{"formula": "surface reaction HCOOH_ads → COOH_ads + H_ads on Rh(211) with 9.4 × 10¹⁴ cm⁻² of preadsorbed CO", "case": "1.07 nm² cell", "xc": "RPBE//rev-vdW-DF2", "remark": "the barrier may be too high, as the path starts above the reactants' lowest state; any barrier to entering the layer is left out", "apparent activation energy relative to the gas-phase reactant [eV]": 1.57}
{"formula": "RuCl2(CO)3* → RuCl2(CO)2* + CO* on Al-terminated RuAl(100) with 3.7 C2H5 nm⁻² preadsorbed", "case": "1.07 nm² cell", "xc": "r²SCAN+rVV10//rev-vdW-DF2", "remark": "the same calculation in rev-vdW-DF2 missed its lab check on clean surfaces' barriers", "apparent activation energy relative to the gas-phase reactant [eV]": -2.89}